Computed values

tetragonal Al3AsSb2 [P-4m2, No. 115], neutral Al_i, 24-atom cell by HSE06 hybrid DFT (remark: doubtful: the step to a band edge, which was taken from another method's bands, may not hold here) -> theoretical energy gap between occupied and unoccupied states 0.000 eV